InGaZnO4 in the amorphous phase, O atom (bonded to 1 Ga and 2 Zn; 3.01 Å from the defect) at interstitial H (charge -1; as H on metal; nearest metals Ga at 1.7 Å, Zn at 1.7 Å, Ga at 3.0 Å, In at 3.3 Å and Ga at 3.4 Å) / r2SCAN meta-GGA (remark: such values missed their lab check; a learned potential made the glass; the structure isn't a minimum in HSE06; usually not the lowest form at this charge) / ¹⁷O quadrupole coupling C_Q (eQV_zz/h) 4.92 MHz / asymmetry η_Q of the quadrupole coupling tensor 0.54